Calculated properties

According to mBEEF, NbNiRh (010) [Amm2] (5.4 Å thick film) (remark: doubtful: it includes the strain energy of another functional's geometry) has an E_surf of 2.57 J m⁻².
At the DFT-r2SCAN level, the Sc_Ca defect in Ca2In8Sn [Cmmm] (1/6 substitution) shows an energy of substitution of 0.19 eV.
At the DFT-HSE06 level, substitutional vanadium on the titanium site (next to 8 Al, 1 Ta and 3 Ti) in Al6TaTi5 [Cmmm] (1/15 substitution) shows a N(E) within ~0.4 eV of E_F of 0.494 states/eV per atom.
At the optB88-vdW level, baryte (BaO4S) (remark: doubtful: it includes the strain energy of another functional's geometry) shows a ΔH_f of -2.40 eV atom⁻¹. Measurements on it find a formation enthalpy of -1465 kJ/mol (barite, 298 K).
According to DFT-HSE06, the Cd_Sc defect in BiO4Sc [Cmmm] (1/4 substitution) has a theoretical largest eigenvalue gap in the neighborhood of the Fermi level of 1.082 eV, a theoretical HOMO-LUMO energy gap ΔE_HL of 0.000 eV, a M_tot per cell of 1 Bohr magnetons and a largest local magnetic moment (spin contribution) of 0.174 Bohr magnetons.
According to PET-OMat-S (machine-learned potential), PdRu4Ti5 [P4/mmm] has a mean atomic volume of 14.9 A^3/atom.
At the DFT-HSE06 level, the (100) surface of LaRhPdIn2 [P4/nmm] (6.8 Å film) shows a theoretical band gap of 0.00 eV.
At the r²SCAN+D3(BJ)-ATM level, CuO8P2Sr2 [C2/m] (remark: not the ground state) shows a theoretical band gap of 1.38 eV.